According to DFT-PBEsol, CdSiF6 (Fm-3m) (remark: doubtful) has a hole effective mass (harmonic mean over directions) of 3.853 m0.

At the DFT-r2SCAN level, ScZnSe2 (R-3m) shows a min. optical phonon freq. at Γ (imag. as negative) of 70.22 cm-1, an ab-plane electron-phonon resistivity at 300 K of 69.40 μΩ-cm, a c-axis resistivity due to electron-phonon scattering at 300 K of 44.58 μΩ-cm, an electron-phonon coupling constant λ of 0.379 and an electronic mean free path ℓ at 300 K of 4.215 nm.

According to N12, In3Al2P2Sb3 (R3m) (+3% uniaxial strain along [1-100]) has a calculated E_gap of 0.00 eV.

According to PET-OMat-S (machine-learned potential), Zn7S3Te4 (Imm2) has a formation energy from the elements of -0.57 eV atom⁻¹.

At the PET-OMat-S (machine-learned potential) level, AlZnSm2 (Cmmm) shows a mean atomic volume of 24.5 Å3/atom.

According to DFT-PBEsol, Al4FeHf3 (P4/mmm) has a min. optical phonon freq. at Γ (imag. as negative) of 69.13 cm-1.

According to DFT-r2SCAN, Mg7CaSeSTe6 (Pm) has a mean atomic volume of 32.3 Å3/atom.

According to PET-OMAD-S (machine-learned potential), SnHfS2Se2 (Imm2) has a min. optical phonon freq. at Γ (imag. as negative) of 35.45 cm-1, a directionally averaged lattice thermal conductivity κ_L at 300 K of 2.220 W/m·K and an average κ_L at 300 K (isotopically pure) of 2.231 W/m·K.

At the DFT-PBEsol level, CuSn2GaO4 (C2/m) (+3% uniaxial strain along [001], other dimensions held) (remark: without LO-TO splitting) shows a top zone-centre optical mode of 610 cm-1.

At the SevenNet-l3i5 (machine-learned potential) level, YBO2S (Cmc21) shows a Hill shear modulus of 19.07 GPa, a VRH Young's modulus of 51.57 GPa, a highest Γ-point phonon frequency of the simulation cell of 1453 cm-1, a Poisson's ratio from the Hill-averaged bulk and shear moduli of 0.352, a longitudinal acoustic velocity (polycrystalline average) of 5.387 km/s and a shear sound speed (polycrystalline) of 2.572 km/s.

According to DFT-r2SCAN, LiNCO (Cmcm) has a density ρ of 1.883 g cm⁻³, a mean nearest-neighbour distance of 1.460 angstrom, an a-axis length of 3.157 angstrom, a unit-cell edge length b of 10.11 angstrom, a unit cell dimension c of 5.412 angstrom and an average of the 6 shortest interatomic distances from the Li site of 2.240 angstrom.

According to DFT-PBEsol, Pt5Mo (Cmmm) has a mean atomic volume of 15.0 Å3/atom.

According to DFT-r2SCAN, In3RuFe2 (P4/mmm) (remark: doubtful; without LO-TO splitting) has a top zone-centre optical mode of 203 cm-1.

According to SevenNet-l3i5 (machine-learned potential), NiIrFe (I4mm) (remark: doubtful: it relaxed to a cell whose proportions differ from the given one's by over 8%) has a min. optical phonon freq. at Γ (imag. as negative) of 114.9 cm-1.

At the SevenNet-0 (machine-learned potential) level, YPO2F2 (P-4m2) shows a mean atomic volume of 12.6 Å3/atom.

According to DFT-PBEsol, GaInCdSe2Te2 (C2) (under 3 GPa pressure) has a mean atomic volume of 27.9 Å3/atom.

At the DFT-PBEsol level, AlZnNi4Zr2 (P-3m1) shows a room-temperature resistivity of 23.1 μΩ-cm.

According to r2SCAN+SOC, WRe2V3P6 (P-31m) has a mean atomic volume of 13.6 Å3/atom.

At the PBEsol+D3 level, ZnAu2LaGe (I-4m2) shows a DOS within ~0.2 eV of E_F of 0.419 states/eV per atom.

At the BEEF-vdW level, Sc4As3S (Cmmm) shows a formation energy from the elements of -1.50 eV atom⁻¹.

At the vdW-DF-C09 level, Mg4LaGe3 (P4/mmm) shows a formation energy from the elements of -0.45 eV atom⁻¹.

According to DFT-r2SCAN, PdTeSe (P3m1) has a DOS within ~0.2 eV of E_F of 0.407 states/eV per atom, a mean Fermi speed of 5.815 10⁵ m/s, a free-carrier plasma energy averaged over all directions of 4.700 eV, a Drude plasma frequency for light polarized in the basal plane of 4.861 eV, a c-axis Drude plasma frequency of 4.361 eV and a ⟨ρλ⟩ (orientational average) of 15.94 10⁻¹⁶ Ω m².

According to PET-MAD-S 1.6+D3(BJ) (machine-learned potential), ordered Al0.25In0.75Sb (P-43m) has a mean atomic volume of 33.0 Å3/atom.

According to DFT-PBEsol, GaIn2Sb3 (P3m1) has a Debye temperature derived from elastic moduli of 208.4 K.